Calculations on one impact of a neutral 50 eV Ar atom on bare alpha-quartz SiO2(0001) capped by Si–O–Si bridges (incident along the normal, aimed at a point 0.1 Å from the highest Si atom, on a line that passes 1.57 Å from O at the top and 1.51 Å from O 0.1 Å below the top, slab at 0 K) with r2SCAN molecular dynamics (remark: one trajectory, not a mean) yield a max. Ar depth relative to the highest host atom (positive below, negative above) of -0.45 Å, a closest-approach distance r_min of the projectile to any oxygen atom of 1.80 Å, a closest-approach distance r_min of the projectile to any silicon atom of 1.35 Å, an energy of the most energetic Si recoil in the target of 14.68 eV and an energy of the most energetic O recoil in the target of 16.43 eV.
Calculations on a C atom (bonded to H and 2 C) of intact adsorbed acetylacetone (enol) on amorphous HfO2 with 6.7 F per nm² (coverage 0.84 per nm²) with r2SCAN ΔSCF on r2SCAN+rVV10 geometries (remark: not checked against measurements; one small patch, and a learned potential made the glass; the surface is metastable, as it has a lower form) yield a BE(C 1s) − BE(C 1s of C bonded to H and 2 C in Hacac gas) of 0.84 eV, an initial-state part of the C 1s shift (relative to C bonded to H and 2 C in gaseous Hacac) of 1.90 eV and a final-state (screening) part of the C 1s shift (relative to C bonded to H and 2 C in gaseous Hacac) of -1.06 eV.
With DD-PBE0 on HSE06 geometries, we obtain for Mg_Si–Hf_Si in beta-Si3N4 (charge -1, spin 1/2, about Cs symmetry, nucleus: Si with 4 N at 1.64 to 1.77 Å, 3.43 Å from the atom with the most spin, mean of 2 alike) a spin density integrated over the atom's Voronoi cell of 0.000 electrons.
Calculations on wurtzite AlN with Mg on 8.33% of the cation sites and Si on 8.33% of the cation sites ((0001) film at +1% biaxial strain, one quasi-random Al40Mg4Si4N48 cell, uniform polarization reversal through the layered hexagonal structure) with HSE06 on r2SCAN+rVV10 geometries (remark: not checked against measurements) yield a polarization switching barrier of 344.1 meV per formula unit.
Calculations on an O atom (bonded to 1 In, 2 Ga and 1 Zn; 3.31 Å from the defect) at an O vacancy (charge +2; the missing O was bonded to 2 In, 1 Ga and 1 Zn; nearest metals Zn at 2.2 Å, In at 2.3 Å, In at 2.3 Å, Ga at 2.9 Å and Ga at 3.2 Å) in amorphous In-Ga-Zn-O (In:Ga:Zn = 1:3:2) with LAK on r2SCAN geometries (remark: such values missed their lab check; a learned potential made the glass) yield a ¹⁷O quadrupolar coupling constant C_Q of 2.32 MHz.
Calculations on Si_Hf–Al_Hf in ordered Hf0.5Zr0.5O2 (space group Pc, no. 7) (polar orthorhombic phase, Hf and Zr in alternate (001) planes, charge -1, C1 symmetry, local vibrational mode: the 3rd highest of 3) with DFT (r2SCAN) (remark: its lab check passed, but had no case like this) yield a Δω_harm (²⁸Si→³⁰Si at defect Si) of -11.0 1/cm and a change in harmonic vibrational frequency on ¹⁸O labelling of one ¹⁶O lying 1.66 Å from the Si of the defect of -14.5 1/cm.
With DFT (r2SCAN), we obtain for the 4H polytype of SiC (P6₃mc) with titanium substituted for 2.78% of its silicon atoms (1.3×10²¹ dopants per cm³) (charge-neutral periodic doping, quasicubic site bonded to 4 carbon atoms, cell fixed to the undoped r2SCAN lattice, dopant site symmetry 3m, no spin-orbit interaction) (remark: not checked against measurements; another form is close in energy, and other methods may prefer it) a host-band free-carrier density normalised to the dopant density of 0.00.
Calculations on the reaction SiFI3* → SiI3* + F* on Si/Ti-terminated C54-TiSi2(131) (axes a < b < c) with RPBE//rev-vdW-DF2 (remark: the path may rise further; it probably has a faster way to split; only an estimate, as no saddle converged) yield a transition-state energy referenced to the vapor-phase reactant of -0.45 eV.
Calculations on Ta diffusing by the vacancy mechanism in Pd2Si (space group P-62m, no. 189) (Pd-site substitutional–vacancy pair, vacancy also on the Pd site) with PBEsol on r2SCAN geometries (remark: not checked against measurements; activation energies built on it missed their lab check) yield an Em along [001] of 1.76 eV, an upper bound on the barrier to 3D long-range migration, Em of 1.91 eV and a highest transition-state energy among the impurity hops, referenced to the ground-state impurity–vacancy complex of 1.63 eV.
With r2SCAN+rVV10 on r2SCAN geometries, we obtain for one impact of a neutral 25 eV Ar atom on Si(100)-(2×1) where each dimer bears one OH on one atom and one H on the other, the OH all on the same side of the row (incident along the normal, aimed at a point 0.1 Å from the highest Si atom, on a line that passes 0.97 Å from H 2.0 Å above the top and 0.73 Å from O 1.5 Å above the top, slab at 0 K, at the moment of the greatest force on the projectile) (remark: not checked against measurements; one trajectory, not a mean) a relative potential energy (reference: substrate at rest, projectile far from the surface) of 7.03 eV.
Calculations on the reaction PH2C(CH3)3(g) → PHC(CH3)3* + H* (dissociative adsorption; PHC(CH3)3 goes to the In atom and H to the P atom) at two bonded surface atoms (bare In and bare P) on clean InP(111)A-2×2 (1.80 nm² cell) with r2SCAN+rVV10 yield a zero-point correction to Ea from the adsorbed state of -0.12 eV, a ZPE(TS) − ZPE(separated reactants) of -0.10 eV, a zero-point energy correction to the adsorption energy before reaction of 0.02 eV and a zero-point correction to ΔE_rxn, from the separated reactants to the product of -0.01 eV.
With optB88-vdW//rev-vdW-DF2, we obtain for the reaction NbI5* → NbI4* + I* on Si-terminated NbSi2(10-12) precovered with 6.5 CH3 per nm² (1.53 nm² cell) (remark: the same calculation in rev-vdW-DF2 missed its lab check on clean surfaces' barriers; the surface itself rearranges; includes a transfer of charge that depends on the cell, and is probably overstated; the barrier may be far too high, as the path may not begin at the reactant's lowest pose; the layer rearranges into a higher form than its reference, and a lower one may exist; may include a further rebuilding of the surface) an Ea from the adsorbed reactant of 2.31 eV.
Calculations on the P_Si defect in Si2N2O (space group Cmc21, no. 36) (net magnetization 0 μB (q = -1), 1 μB (q = -2)) with DD-r2SCAN (remark: it has rearranged away from the named sites; one charge is never the lowest (negative U); one vibration describes it poorly; such barriers missed their lab check, and real ones can be far lower) yield a classical activation energy for electron capture at charge -1, from the CC diagram of 0.40 eV.
With r2SCAN ΔSCF on r2SCAN+rVV10 geometries, we obtain for a C atom (bonded to 3 H and N; one of 2 alike) of intact adsorbed SiH3(NMe2) on clean (10-10)-oriented AlN surface (at a coverage of 1.08/nm²) (remark: its lab check passed, but had no case like this; at best metastable, as a reacted form is lower) a BE(C 1s) relative to E_vac of the surface prior to adsorption (single-line experimental calibration) of 290.33 eV.
Calculations on Ag-doped polar orthorhombic Hf0.5Zr0.5O2 (Pca2₁) with Ag on 6.25% of cation sites and charge-compensating vacancies on 4.69% of O sites (0 GPa, Hf15Zr15Ag2O61 quasirandom supercell, single configuration) with DFT (PBEsol) (remark: not checked against measurements) yield a cell length a of 5.223 Å, a b lattice parameter of 5.042 Å and a unit-cell parameter c of 5.093 Å.
Calculations on the Ag_In defect in cubic In2O3 (charge -1, spin 1/2, on the In site with 6 O at a mean 2.19 Å, about C2 symmetry, nucleus: Ag with 6 O at 2.12 to 2.52 Å, part of the defect and with the most spin) with DD-PBE0 on HSE06 geometries (remark: transition-metal guests' couplings missed their lab check; the orbital term is left out, and may be large) yield an isotropic component of the silver-107 hyperfine tensor of 124 MHz and a b(¹⁰⁷Ag) (A∥ = a + 2b) of 34.4 MHz.
With ωB97M-V/SMD//B3LYP-D4, we obtain for the aqueous-phase HF attack that cleaves the Ti–O bond of the Ti-silicate model cluster TiF3-OSi(OH)3 (3 extra explicit H2O, [etchant] = 1 M, incoming ligand coordinates to the metal first) (remark: this method missed its lab check; the metal has fewer neighbors than in many solids, so may react far more easily than its film; the metal may hold too few waters; ωB97M-V's barriers on metals are below measured ones; forms with a further bridge, which can be much lower, were left out) a contribution of the gas-phase electronic energy to Δ‡G at T = 25 °C of 8.9 kJ/mol, an implicit-solvent correction to the activation free energy at 25 °C of 27.5 kJ/mol, a ΔZPVE term in ΔG‡ (25 °C) of 0.7 kJ/mol, a thermal enthalpy component of the free energy barrier at 25 °C of -3.2 kJ/mol and an entropic barrier −TΔS‡ at 25 °C of 6.8 kJ/mol.
With r2SCAN+rVV10, we obtain for MgCp2 adsorbed on fluorinated rutile SnO2(110), with 4.7 terminal F and 4.7 bridging F per nm² (coverage 0.78 per nm², reacted: its Mg on 2 F and 1 O, rearranged, and in the adsorbate 6 Mg-C bonds opened and 1 C-C bond formed) (remark: not checked against measurements; electrons probably enter the slab's conduction band, so it's sensitive to the cell and method; depends on the slab's thickness; other products may be lower) a reactive adsorption energy from the gas (negative if exothermic) of -2.72 eV.
With r2SCAN+rVV10, we obtain for the reaction H2S(g) → SH* + H* (dissociative adsorption; SH goes to the Ga atom and H to the P atom) at the two atoms of one dimer (bare Ga and bare P) on clean GaP(001)-2×4 with mixed dimers (lateral cell size 2.36 nm²) (remark: its k-points omit Γ, so the gap may be too wide) a calculated E_LUMO − E_HOMO of the thin slab before the step (surface states counted) of 1.48 eV, a calculated thin-slab Eg at the TS including surface states of 1.49 eV and a calculated thin-slab Eg including surface states in the adsorbed-product state of 1.46 eV.
With harmonic transition-state theory on RPBE//rev-vdW-DF2, we obtain for the reaction NH* → H* + N* on Sc/Si-terminated ScSi(010) (axes c < a < b) a log10 of the backward rate constant in site⁻¹ s⁻¹ at 300 °C and unit coverages of 1.7.
Calculations on the conversion of HF and SiF3(SiH2OH) to SiF4 and SiH3(OH) in an aqueous medium (in pure water, 1 M undissociated molecules, continuum solvation only) with ωB97M-V/SMD//B3LYP-D4 (remark: checked against only a few measurements; the continuum hydrates HF too weakly) yield a reaction Gibbs energy ΔrG at 25 °C of -141.5 kJ/mol and a reaction electronic energy of -134.5 kJ/mol.
Calculations on a Hf atom (in C6H18HfN3; bonded to 3 N, and to Ge of the surface) of the adsorbed product of the step Ge-H* + Hf(NMe2)4 → Ge-Hf(NMe2)3* + HNMe2 on Ge(111), with one H on each top Ge atom (coverage 0.80 per nm²) with r2SCAN ΔSCF on r2SCAN+rVV10 geometries (remark: not checked against measurements; the product may have lower forms; less sure, as electrons probably drifted into a level that the hole pulls down; less sure for a transition metal in a compound) yield a Hf 4f7/2 core-level binding energy shift relative to hafnium bonded to 4 nitrogen atoms in gas-phase tetrakis(dimethylamido)hafnium of 0.02 eV and a ΔBE_FS of Hf 4f7/2 relative to Hf bonded to 4 N in gaseous Hf(NMe2)4 of -1.46 eV.
With HSE06 at r2SCAN's lattice, we obtain for S_N–Be_Ga in wurtzite GaN (charge 0, Cs symmetry, local vibrational mode: the 3rd highest of 5, mostly of atoms other than the defect's Be, in a phonon gap) (remark: its lab check passed, but had no case like this) a harmonic vibrational frequency of 403 1/cm.
Calculations on Y on Al's site next to interstitial O in alpha-Al2O3 (space group R-3c) (charge 0, C1 symmetry, local vibrational mode: the 2nd highest of 2, mainly a stretch of Al-O) with DFT (r2SCAN) (remark: its lab check passed, but had no case like this; may lie within the host's longitudinal optical band) yield a harmonic vibrational frequency of 909 1/cm and a harmonic vibrational frequency with ¹⁸O substituted for ¹⁶O at the defect O atom of 902 1/cm.
Calculations on a Si dangling bond (backed by two O and one Si) with added F near the interface of SiO2 on Si(001) (model 2) (0.9 Å into the amorphous SiO2 from interface 1) with hybrid DFT (HSE06) (remark: one site in one model; the defect moves or rebonds away from this site; the site was built around H, so may be tight; a lower structure may be missing; not checked against measurements) yield a fluorine binding energy referenced to the free atom for a Fermi level at the silicon valence band edge (positive when bound) of 4.65 eV, a BE relative to gas-phase atomic F (EF = (EC + EV)/2 of Si, positive = favorable binding) of 5.22 eV and an E_bind (isolated F atom reference, EF = E_CBM(Si), > 0 if bound) of 5.78 eV.
Calculations on an H atom (neighbours Ga at 1.68 Å (which has 3 O), Ga at 1.71 Å (3 O); nearest O at 2.48 and 2.65 Å) at an O vacancy holding one H (charge +1; as H on metal; the missing O was bonded to 3 Ga; nearest metals Ga at 1.9 Å, Ga at 1.9 Å, Ga at 2.2 Å, Ga at 3.2 Å and Ga at 3.4 Å) in Ga2O3 in the amorphous phase with HSE06 on r2SCAN geometries (remark: such values missed their lab check, which had only other elements; a learned potential made the glass) yield a ²H quadrupolar coupling constant (C_Q) of 0.078 MHz and a ηQ of 0.38.
With HSE06//r2SCAN+rVV10, we obtain for the reaction H(surface) + HI(g) → I(surface) + H2(g) on I-substituted H/4H-SiC(000-1) (one H atop each outermost C, 3.1 H per nm² replaced) (A = 0.98 nm² per surface cell) (remark: r2SCAN+rVV10 missed its lab check on metals; on the hexagonally stacked one of this polytype's two terraces) an average reaction energy from zero to this coverage of 0.64 eV and a ΔEr averaged over the coverage interval starting at 1.0 nm⁻² and ending at this coverage of 0.66 eV.
Calculations on N2O(ads) → N2(ads) + O(ads) on MeCp-covered Ru(0001) (1.9 MeCp/nm²) (lateral cell area: 1.59 nm²) with rev-vdW-DF2 (remark: this method missed its lab check on clean surfaces' barriers; the clean surface's value is doubtful; the clean surface's cell may differ in width) yield a transition-state energy relative to that on the clean surface, both referenced to the gas phase of -0.03 eV.
Calculations on the reaction Ir(acac)(CO)2* → Ir(acac)(CO)* + CO* on Ir(111) precovered with 2.5 acac per nm² (1.61 nm² cell, acac: acetylacetonate) with RPBE//rev-vdW-DF2 (remark: the top lies below the separated reactants or products) yield a transition-state energy referenced to the vapor-phase reactant of 1.46 eV and a transition-state energy relative to that on the clean surface, both referenced to the gas phase of 1.64 eV.
Calculations on a Ga atom (bonded to 4 O at 1.80 to 1.90 Å) (the lower in coupling of 2 such) in a-Ga-Zn-O (cation ratio Ga:Zn = 1:2) (defect-free, melt-quenched sample 5) with r2SCAN with semicore states (remark: such values missed their lab check; a learned potential made the glass) yield a gallium-71 quadrupolar coupling C_Q of -21.8 MHz.
Calculations on (CH3)3CNH2(ads) → CH3C(CH2)(CH3)NH2(ads) + H(ads) on MeCp-covered Rh(111) (1.9 MeCp/nm²) (lateral cell area: 1.57 nm²) with harmonic transition-state theory on optB88-vdW//rev-vdW-DF2 (remark: the same calculation in rev-vdW-DF2 missed its lab check on clean surfaces' barriers; may be too fast, as any rise to the separated fragments isn't counted) yield a log10 k_fwd (s⁻¹) at 200 °C of 3.4, a log10 k_fwd (s⁻¹) at 300 °C of 5.0 and a log10 k_fwd (s⁻¹) at 400 °C of 6.1.
Calculations on the aqueous oxidation of the Si-H bond of Si(OH)3-H by H2O2 with NH3 (3 further explicit waters, etchant at 1 mol/L, its parts already together, multistep oxidation) with LC-ωPBE-D3(BJ)/SMD//B3LYP-D4 (remark: this method missed its lab check) yield an effective activation Gibbs energy at 25 °C (maximum rise above the lowest preceding minimum, reactants included) of 107.1 kJ/mol and a log10 of the Eyring rate constant per bond (s⁻¹) at 25 °C and 1 M preassociated etchant of -6.0.